When substitutional Li on the Mg site in Ba$_{3}$MgO [Pm$\bar{3}$m] (1 out of 8) is calculated with PBEsol, the substitutional energy is 0.3 eV.

We ran HISS+SOC on the (101) Ca$_{3}$W$_{2}$N$_{6}$ surface [I4/mmm] (d$_{slab}$ = 11.4 Å) (remark: doubtful: this k-mesh is coarse for a metal) and found that its VBM depth below vacuum is 4.7 eV.